Computed values

formula, system, method, remark, "E_removal (easiest site found, any ligands from the surface) [eV]"
"Br-substituted a-InGaZnO4 (initially bare, 3.4 O nm⁻² replaced, 2 Br for each)", "removal of one surface atom as ZnBr2(g), 1.16 nm² cell", HSE06//r2SCAN+rVV10, "not checked against measurements; a rebuilt layer, which a real surface needn't reach; an upper bound; one patch of a glass that a learned potential made", 1.55
"O-adsorbed Cu(111) (θ = 18.2 O/nm², initially adsorbate-free surface)", "removal of one surface atom as CuO(g), 0.66 nm² cell", RPBE//r2SCAN+rVV10, "not checked against measurements; a rebuilt layer, which a real surface needn't reach; an upper bound; its electronic state is in doubt; r2SCAN+rVV10's magnetism here may be an artefact", 3.84
"Si0.5Ge0.5(100)-(2×1), with one H on each dimer atom, after adsorbing 0.8 HCl per nm²", "removal of one surface atom as SiH2(g), 1.23 nm² cell", r2SCAN+rVV10, "not checked against measurements; a rebuilt layer, which a real surface needn't reach; an upper bound; one random arrangement of the alloy", 4.92
"O adsorbed on clean RuAl(110), coverage 8.0 nm⁻²", "removal of one surface atom as RuO4(g), 1.00 nm² cell", RPBE//r2SCAN+rVV10, "not checked against measurements; a rebuilt layer, which a real surface needn't reach; an upper bound; r2SCAN+rVV10's magnetism here may be an artefact", 11.51
"AlN(10-10), with one NH2 on each top Al and one H on each top N, after adsorbing 1.1 HF per nm²", "removal of one surface atom as NH3(g), 0.93 nm² cell", r2SCAN+rVV10, not checked against measurements; an upper bound, 0.41
initially bare bixbyite Y2O3(111) surface at an adsorbed HCl coverage of 6.2 nm⁻², "removal of one surface atom as H2O(g), 1.94 nm² cell", rev-vdW-DF2//r2SCAN+rVV10, "not checked against measurements; a rebuilt layer, which a real surface needn't reach; an upper bound", 0.72
"(2×1) Si(100) with Cl on every dimer atom, one each, after 6.8 nm⁻² of the Cl is displaced by F", "removal of one surface atom as SiF(g), 1.18 nm² cell", HSE06//r2SCAN+rVV10, not checked against measurements; an upper bound, 5.99
reconstructed hydroxylated hexagonal La2O3(0001) with OH groups after adsorption of 3.3 HCl/nm², "removal of one surface atom as H2O(g), 1.20 nm² cell", RPBE//r2SCAN+rVV10, "not checked against measurements; a rebuilt layer, which a real surface needn't reach; an upper bound", 0.91
"Br-substituted a-HfO2 (initially bare, 2.5 O nm⁻² replaced, 2 Br for each)", "removal of one surface atom as HfBr4(g), 1.20 nm² cell", RPBE//r2SCAN+rVV10, "not checked against measurements; a rebuilt layer, which a real surface needn't reach; an upper bound; one patch of a glass that a learned potential made", 2.60
"H-adsorbed Ni(110) (θ = 23.6 H/nm², initially adsorbate-free surface)", "removal of one surface atom as Ni(g), 0.68 nm² cell", RPBE//r2SCAN+rVV10, not checked against measurements; an upper bound; its electronic state is in doubt, 4.44
"initially bare Ge(100), with buckled dimers (p(2×2)), after adsorbing 4.7 Cl per nm²", "removal of one surface atom as GeCl2(g), 1.28 nm² cell", rev-vdW-DF2//r2SCAN+rVV10, not checked against measurements; an upper bound, 2.66
"initially bare diamond(100), with symmetric dimers (2×1), after adsorbing 23.7 F per nm²", "removal of one surface atom as CF2(g), 1.01 nm² cell", rev-vdW-DF2//r2SCAN+rVV10, "not checked against measurements; a rebuilt layer, which a real surface needn't reach; an upper bound; r2SCAN+rVV10's magnetism here may be an artefact", 2.57
"F-adsorbed Al(111) (θ = 29.0 F/nm², initially adsorbate-free surface)", "removal of one surface atom as AlF(g), 0.83 nm² cell", r2SCAN+rVV10, "not checked against measurements; a rebuilt layer, which a real surface needn't reach; an upper bound", 5.05
"rearranged form of amorphous Si3N4 with NH2 and NH, after adsorbing 6.9 HF per nm²", "removal of one surface atom as SiF4(g), 1.16 nm² cell", r2SCAN+rVV10, "not checked against measurements; a rebuilt layer, which a real surface needn't reach; an upper bound; one patch of a glass that a learned potential made", 4.46
"Cl-adsorbed Ag(100) (θ = 6.0 Cl/nm², initially adsorbate-free surface)", "removal of one surface atom as AgCl(g), 1.33 nm² cell", rev-vdW-DF2//r2SCAN+rVV10, not checked against measurements; an upper bound, 3.03
a-SiO2 with surface OH (rearranged structure) after OH → Cl exchange at 4.1 sites/nm², "removal of one surface atom as SiCl4(g), 1.45 nm² cell", r2SCAN+rVV10, "not checked against measurements; a rebuilt layer, which a real surface needn't reach; an upper bound; one patch of a glass that a learned potential made", 8.91